Simulation summary

* amorphous indium gallium oxide with an atomic In:Ga ratio of 1:1, Ga atom (bonded to 4 O; 3.79 Å from the defect) at interstitial H (charge +1; as a hydroxyl; nearest metals In at 2.5 Å, In at 2.6 Å, In at 2.7 Å, Ga at 2.8 Å and Ga at 2.8 Å): LAK on r²SCAN geometries (remark: such values missed their lab check; a learned potential made the glass; includes a lasting rearrangement of the glass) C_Q(⁷¹Ga) -17.6 MHz
* amorphous In-Ga oxide (In:Ga = 1:2), Ga atom (with a share of the trapped electrons; neighbours O at 1.84, 1.89 and 1.94 Å; nearest metal In at 2.74 Å; 1.8 Å from the defect) at an O vacancy (charge 0; the missing O was bonded to 2 In and 1 Ga; nearest metals In at 1.8 Å, Ga at 1.8 Å, In at 2.5 Å, Ga at 3.6 Å and Ga at 3.6 Å): LAK on r²SCAN geometries (remark: such values missed their lab check; a learned potential made the glass) C_Q(⁷¹Ga) -16.4 MHz, asymmetry η_Q of the quadrupole coupling tensor 0.73
* a-Ga2O3, Ga atom (neighbours O at 1.82, 1.97, 2.06 and 2.09 Å; H at 1.57 Å; nearest metal Ga at 3.12 Å; 1.57 Å from the defect) at an O vacancy holding one H (charge -1; as H on metal; the missing O was bonded to 3 Ga; nearest metals Ga at 1.4 Å, Ga at 1.7 Å, Ga at 2.1 Å, Ga at 3.1 Å and Ga at 3.5 Å): HSE06 on r²SCAN geometries (remark: such values missed their lab check; a learned potential made the glass; metals trap two of the electrons) C_Q(⁷¹Ga) -48.8 MHz, asymmetry η_Q of the quadrupole coupling tensor 0.20
* amorphous indium gallium oxide with an atomic In:Ga ratio of 1:5, Ga atom (with a share of the trapped electrons; neighbours O at 1.88, 1.97 and 2.03 Å; nearest metal Ga at 2.52 Å; 1.51 Å from the defect) at an O vacancy with one H 2.2 Å away (charge -1; as H on metal; the missing O was bonded to 3 Ga; the metals nearest to the vacant site are Ga at 1.5 Å, Ga at 1.6 Å, Ga at 2.2 Å, In at 3.2 Å and Ga at 3.4 Å): LAK on r²SCAN geometries (remark: such values missed their lab check; a learned potential made the glass; metals trap two of the electrons, and in HSE06 such forms are almost never as stable as charge +1) C_Q(⁷¹Ga) 24.8 MHz, asymmetry η_Q of the quadrupole coupling tensor 0.71
* a-In–Ga–Zn–O with cation ratio In:Ga:Zn = 2:3:1, Ga atom (bonded to 5 O at 1.87 to 2.10 Å), pristine, quenched model 8: r²SCAN (remark: such values missed their lab check; a learned potential made the glass; the sign means little, as η is near 1) C_Q(⁷¹Ga) 13.9 MHz, asymmetry η_Q of the quadrupole coupling tensor 0.98
* a-In–Ga–Zn–O with cation ratio In:Ga:Zn = 1:4:1, Ga atom (bonded to 4 O; 2.64 Å from the defect) at an O vacancy holding two H (charge +2; as one H on metal and a hydroxyl; the missing O was bonded to 2 Ga and 1 Zn; nearest metals Ga at 1.9 Å, Ga at 2.2 Å, Zn at 2.6 Å, Ga at 3.0 Å and Ga at 3.6 Å): r²SCAN (remark: such values missed their lab check; a learned potential made the glass) C_Q(⁷¹Ga) 11.5 MHz, asymmetry η_Q of the quadrupole coupling tensor 0.29
* amorphous indium gallium oxide with an atomic In:Ga ratio of 2:1, Ga atom (bonded to 5 O at 1.84 to 2.22 Å), pristine, quenched model 6: HSE06 on r²SCAN geometries (remark: such values missed their lab check; a learned potential made the glass) C_Q(⁷¹Ga) -26.4 MHz
* amorphous gallium zinc oxide with an atomic Ga:Zn ratio of 2:1, Ga atom (bonded to 5 O; 3.03 Å from the defect) at interstitial H (charge -1; as a hydroxyl; nearest metals Ga at 2.5 Å, Ga at 2.5 Å, Ga at 2.6 Å, Ga at 3.0 Å and Ga at 3.1 Å): r²SCAN (remark: such values missed their lab check; a learned potential made the glass; metals trap two of the electrons; includes a lasting rearrangement of the glass) C_Q(⁷¹Ga) -15.2 MHz, asymmetry η_Q of the quadrupole coupling tensor 0.53
* a-In–Ga–Zn–O with cation ratio In:Ga:Zn = 1:2:1, Ga atom (bonded to 4 O; 3.75 Å from the defect) at an O vacancy (charge 0; the missing O was bonded to 1 In and 2 Ga; nearest metals Ga at 1.6 Å, In at 1.9 Å, Ga at 2.4 Å, Zn at 2.8 Å and In at 3.6 Å): r²SCAN (remark: such values missed their lab check; a learned potential made the glass) C_Q(⁷¹Ga) 18.0 MHz, asymmetry η_Q of the quadrupole coupling tensor 0.34
* a-In–Ga–Zn–O with cation ratio In:Ga:Zn = 3:2:1, Ga atom (bonded to 5 O; 3.69 Å from the defect) at interstitial H (charge -1; as a hydroxyl; nearest metals Ga at 2.4 Å, Ga at 2.5 Å, Zn at 2.5 Å, In at 2.7 Å and In at 2.7 Å): r²SCAN (remark: such values missed their lab check; a learned potential made the glass; it may ionize in a larger cell; metals trap two of the electrons, and in HSE06 such forms are almost never as stable as charge +1) C_Q(⁷¹Ga) -5.2 MHz, asymmetry η_Q of the quadrupole coupling tensor 0.74
* amorphous Ga-Zn oxide (Ga:Zn = 5:1), Ga atom (bonded to 5 O; 3.55 Å from the defect) at an O vacancy (charge 0; the missing O was bonded to 1 Ga and 2 Zn; nearest metals Ga at 1.5 Å, Zn at 1.6 Å, Zn at 2.5 Å, Ga at 3.2 Å and Ga at 3.5 Å): HSE06 on r²SCAN geometries (remark: such values missed their lab check; a learned potential made the glass) C_Q(⁷¹Ga) -8.8 MHz
* a-In–Ga–Zn–O with cation ratio In:Ga:Zn = 1:1:2, Ga atom (bonded to 4 O; 3.97 Å from the defect) at interstitial H (charge -1; as a hydroxyl; nearest metals Zn at 2.5 Å, Ga at 2.5 Å, Zn at 2.6 Å, Ga at 2.7 Å and Zn at 2.8 Å): HSE06 on r²SCAN geometries (remark: such values missed their lab check; a learned potential made the glass; metals trap two of the electrons, and in HSE06 such forms are almost never as stable as charge +1; includes a lasting rearrangement of the glass) C_Q(⁷¹Ga) 13.7 MHz